rocksalt SrO/BaO (111) superlattice, alternating 2 and 2 cation planes, zero stress by PBEsol (remark: not checked against measurements) => energy difference from 0.5 B1 SrO + 0.5 B1 BaO 41.0 meV per formula unit